First-principles data

We ran DD-PBE0 on HSE06 geometries on Ag_C in diamond (C) (charge +2, spin 1/2, about C3v symmetry, nucleus: C with 4 C at 1.52 to 1.54 Å, 5.45 Å from the atom with the most spin, mean of 3 alike) and found that its A_iso(¹³C) is 5.61 MHz, its ¹³C anisotropic hyperfine parameter b (A∥ = a + 2b) is 1.00 MHz and its N↑ − N↓ in the atom's Voronoi cell is 0.007 electrons. When B on C's site next to Cl on C's site in 4H-SiC (P63mc) (4H polytype, charge +1, spin 1/2, on the hexagonal site of C and the quasi-cubic site of C, about Cs symmetry, nucleus: C with 4 Si at 1.88 Å, 4.36 Å from the atom with the most spin) is calculated with DD-PBE0 on HSE06 geometries, the A_iso(¹³C) is 19.9 MHz, the ¹³C anisotropic hyperfine parameter b (A∥ = a + 2b) is 1.74 MHz and the N↑ − N↓ in the atom's Voronoi cell is 0.018 electrons.